| compound | system | method | remark | ¹¹⁵In C_Q [MHz] | asymmetry η_Q of the quadrupole coupling tensor |
|---|---|---|---|---|---|
| InGaZnO4 in a low-density amorphous state at 4.75 g/cm³ | In atom (bonded to 5 O and 1 H; to 6 O without the defect; 2.28 Å from the defect) at an O vacancy holding one H (charge +1; as H on metal; the missing O was bonded to 2 In and 1 Ga; nearest metals Ga at 1.8 Å, In at 2.3 Å, In at 2.4 Å, Ga at 3.3 Å and Zn at 3.4 Å) | r2SCAN meta-GGA | such values missed their lab check, which had only other elements; a learned potential made the glass; the sign means little, as η is near 1 | -164 | 0.94 |